Simulation summary

WSTe (space group No. 6), two-dimensional structure, number of layers: 1
functional: WC
hole mass (harmonic mean over directions): 0.433 m_e

MgAg2GeO4 (space group No. 82)
functional: TASK
remark: doubtful
hole mass (harmonic mean over directions): 2.847 m_e

AgP2BiSe6 (space group No. 148), two-dimensional structure, number of layers: 1
functional: r2SCAN+rVV10
remark: doubtful
hole mass (harmonic mean over directions): 0.989 m_e

Li3Al2GaO6 (space group No. 8)
functional: LDA
remark: doubtful
hole mass (harmonic mean over directions): 1.415 m_e

TaVP2O10 (space group No. 99)
functional: vdW-DF3-opt2
hole mass (harmonic mean over directions): 1.767 m_e

BiMoN3 (space group C2/c)
functional: LDA
hole mass (harmonic mean over directions): 0.441 m_e

BaAl2Ga2O7 (space group No. 176)
functional: r2SCAN-L
hole mass (harmonic mean over directions): 2.387 m_e
energy of mixing from BaGa4O7 and BaAl4O7 in the P63/m structure: 15.46 meV/atom

BiAsSe3 (space group No. 160)
functional: r²SCAN
hole mass (harmonic mean over directions): 0.680 m_e

Ca2ZnCdAs2 (space group No. 10)
functional: r²SCAN
hole mass (harmonic mean over directions): 0.592 m_e

GaAl2AsSb2 (space group No. 119)
functional: PBEsol+D3(BJ)
hole mass (harmonic mean over directions): 0.114 m_e

HfSSe (space group No. 15), two-dimensional structure, number of layers: 1
functional: rMS-RPBEl
hole mass (harmonic mean over directions): 0.230 m_e

Mg2Cd2HgS5 (space group Cm)
functional: OFR2
hole mass (harmonic mean over directions): 0.483 m_e

AgBiSF2 (space group No. 63)
functional: r2SCAN+SOC
hole mass (harmonic mean over directions): 1.580 m_e

CdAtCl (space group C2)
functional: HISS+SOC
remark: doubtful
hole mass (harmonic mean over directions): 0.721 m_e

ZnTe (space group R-3m), sheet, 3 layers
functional: PBEsol+D3(BJ)
hole mass (harmonic mean over directions): 0.210 m_e

Y4Si3GeO14 (space group No. 4)
functional: PBEsol
hole mass (harmonic mean over directions): 3.201 m_e
shear modulus (Hill average): 63.88 GPa
Young's modulus (Hill average): 168.0 GPa
highest zone-centre vibration of the computed cell: 996.2 cm⁻¹
energy of mixing from Y2Ge2O7 and Y2Si2O7 in the P43212 structure: 2.241 meV/atom
Poisson's ratio (Hill average): 0.315

Sr4SbAsBr2 (space group No. 119)
functional: SOGGA
hole mass (harmonic mean over directions): 0.402 m_e
shear modulus (Hill average): 18.94 GPa
Young's modulus (Hill average): 46.89 GPa
highest zone-centre vibration of the computed cell: 165.8 cm⁻¹
energy of mixing from Sr2SbBr and Sr2AsBr in the I41/amd structure: 7.710 meV/atom
Poisson's ratio (Hill average): 0.238

NaLiPbGeCl6 (space group R3)
functional: r²SCAN
hole mass (harmonic mean over directions): 1.579 m_e
shear modulus (Hill average): 5.43 GPa
Young's modulus (Hill average): 14.15 GPa
elastic constant C11: 22.57 GPa
elastic constant C12: 12.55 GPa
elastic constant C13: 7.29 GPa

Cs2LiSb (space group No. 63)
functional: rev-vdW-DF2
remark: doubtful
hole mass (harmonic mean over directions): 1.560 m_e

MgMoO4 (space group No. 125)
functional: HSE06
hole mass (harmonic mean over directions): 2.260 m_e

In4AlP5 (space group I-4m2)
functional: r2SCAN+D4
hole mass (harmonic mean over directions): 0.223 m_e

Rb4Li4SeSTe2 (space group No. 107)
functional: PBEsol
remark: doubtful
hole mass (harmonic mean over directions): 0.827 m_e

Ga3TeSeS (space group No. 8), two-dimensional structure, number of layers: 1
functional: r2SCAN+D3(BJ)
hole mass (harmonic mean over directions): 0.227 m_e

S (space group No. 20)
functional: HSE06+D3(BJ)
hole mass (harmonic mean over directions): 1.089 m_e

Al2Ga3NP4 (space group No. 5)
functional: PBEsol
hole mass (harmonic mean over directions): 0.309 m_e
energy of mixing from Al5NP4 and Ga5NP4 in the I-4 structure: -13.99 meV/atom

Rb2SrSe2O8 (space group No. 166)
functional: mBEEF
remark: doubtful
hole mass (harmonic mean over directions): 8.085 m_e

WMoSeTe3 (space group No. 31)
functional: LDA
hole mass (harmonic mean over directions): 1.487 m_e

Be2Zn2TeS3 (space group No. 8)
functional: mTASK
remark: doubtful
hole mass (harmonic mean over directions): 0.377 m_e

Sr3ZnTaNbO9 (space group No. 156)
functional: r²SCAN
remark: doubtful
hole mass (harmonic mean over directions): 0.823 m_e

Be3SeS2 (space group No. 12)
functional: sX-LDA
hole mass (harmonic mean over directions): 0.578 m_e

ordered Cs0.8K0.2H (space group No. 166)
functional: PBEsol
hole mass (harmonic mean over directions): 0.647 m_e
shear modulus (Hill average): 7.73 GPa
Young's modulus (Hill average): 18.73 GPa
elastic constant C11: 19.73 GPa
elastic constant C12: 5.63 GPa

ordered InTe0.5S0.5 (space group No. 31)
functional: WC
hole mass (harmonic mean over directions): 0.410 m_e